Al4C2SO (Pm, No. 6); RPBE (remark: doubtful: it includes the strain energy of another functional's geometry); energy relative to the composition-weighted average of Al2CO and Al2CS in their R3m forms 12.72 meV/atom